Computed values

Compound & Symmetry & Case & Method & ΔE$_f$ [eV] \\
\hline
Al$_2$NiRh & P4/mmm & neutral Al antisite on the Ni site (next to 8 Al, 1 Ni and 5 Rh), 24-atom cell, chemical potentials of the pure elements & r2SCAN & 1.48 \\